compound & system & theory & lowest Wiberg bond order from Mo to the ligand's phenolic O & highest Wiberg bond order from Mo to the ligand's phenolic O & lowest Wiberg bond order from Mo to oxo & highest Wiberg bond order from Mo to oxo & Wiberg bond order from Mo to water \\
\hline
[MoO2(C6H4O2)(C6H5O2)(H2O)]− in water & distorted octahedral, singlet, ligand bound by 3 phenolic O, protonated at phenolic O; ligand, in any protonation state: catecholate & ωB97M-V/SMD//B3LYP-D4 with no outer waters & 0.40 & 0.68 & 1.65 & 1.68 & 0.14 \\